Simulation summary

crystal & system & theory & remark & avg. ICOHP (Ir–Ir back bonds, intact), before modification, surface Ir binding 1 added N [eV] & mean ICOHP of the intact Ir–Ir back bonds after modification, for surface Ir bonded to 1 added N [eV] \\
\hline
Ir(111) surface carrying 5.2 adsorbed nitrogen atoms per nm², with no termination before adsorption & surface area of 0.76 nm² per cell & r2SCAN+rVV10 & from a provisional projection & -1.53 & -1.33 \\